First-principles data

Measurements on AgCl (phase not stated) find a band gap of 3.2 eV (50 K). AgCl [Cmcm] was studied in HSE, where its calculated band gap equals 2.55 eV.
Within G₀W₀@r2SCAN, Ti(SO4)(OH)2 [P-1] (gap: G0W0) is found to have a calculated smallest direct gap from G₀W₀, neglecting the electron–hole interaction of 5.89 eV.
Hf₂Ni₂AlSb [I4̄2d, #122] was studied in r²SCAN, where its K0 equals 139 GPa.
NaLiMgSiTe4 [Pc] was studied in r2SCAN+rVV10, where its formation enthalpy equals -0.72 eV atom⁻¹.
Ti₄WGe₅Sb₅ [Fmmm, #69] was studied in r²SCAN, where its net spin moment equals 0.00 μ_B/atom.
LaY₂O₄ (130) [Cmcm, #63] was studied in r²SCAN, where its WF equals 2.62 eV.
Within r2SCAN+rVV10, Ba₇B₃₀ [P4/mmm, #123] is found to have a cell volume per atom of 13.3 A^3/atom.
Within r²SCAN, NaDyO2 [R-3m] is found to have an electron effective mass in the lightest direction of 0.43 m_0, a heaviest principal electron mass of 0.48 m_0, an energy separation to the next conduction band at the CBM of 2.09 eV, a minimum energy separation to the next conduction band for states near the CBM of 1.93 eV, a splitting between the spin-up and spin-down conduction band minima of 0.00 eV and a smallest principal effective mass of holes of 2.63 m_0.
Tm₂SiO₅ [P2₁/c, #14] was studied in r²SCAN, where its G-modulus equals 51 GPa and its Young's modulus of elasticity equals 134 GPa.
Li₁₀Lu₁₀O₁₉ [P2₁/m, #11] was studied in HSE, where its calculated band gap equals 2.60 eV.
Within r²SCAN, Co₂NiPt₃ (201) [P2₁/m, #11] is found to have a WF of 5.05 eV.
When ZrSiO4 (I41/amd) is measured, the formation enthalpy is -486 kcal/mol (zircon, 298 K). zircon (ZrSiO₄) was studied in PBE0, where its formation enthalpy equals -3.30 eV atom⁻¹.
ZrNi₄Ge₂ (211) [P4₂/mnm, #136] (without spin polarization) was studied in LDA, where its specific surface energy equals 2.07 J/m^2.
Within r²SCAN, the (110) surface of KMnS2 [I-42d] is found to have a specific surface energy of 0.40 J/m^2.
Within r²SCAN, Pt₅GaAs [P4/mmm, #123] is found to have a formation enthalpy of -0.39 eV atom⁻¹.
YNbO₄ [P2/c, #13] was studied in r2SCAN, of the electrons alone, at long wavelengths, where its RI equals 2.133 and its birefringence δ equals 0.078.
Within r²SCAN, Cu₂ReO₅ [P1̄, #2] is found to have an E_compound − E_competing phases of 69 meV atom⁻¹ and a N(EF) of 0.21 per eV per atom.
Within r2SCAN+U, Li3CuF6 [R-3] is found to have a K0 of 60 GPa.
Co₂Ga₂GeAs (112̄3) [R3m, #160] (without spin polarization) was studied in r²SCAN, where its specific surface energy equals 1.07 J/m^2.
Within r²SCAN, the (331) surface of Ac2Te2O7 [Fd-3m] is found to have a specific surface energy of 0.20 J/m^2.
Within r2SCAN+rVV10, the (100) surface of PrNiSb [F-43m] (no spin) is found to have a WF of 3.39 eV.
SrIn₂Se₄ [Pnma, #62] was studied in r2SCAN+rVV10, where its cell volume per atom equals 25.5 A^3/atom.
Sm₃AsS₃ [R3c, #161] was studied in r2SCAN+rVV10, where its K0 equals 83 GPa.
ordered CeGe₀.₅Si₀.₅ [P2₁/m, #11] was studied in r²SCAN, where its formation enthalpy equals -0.79 eV atom⁻¹.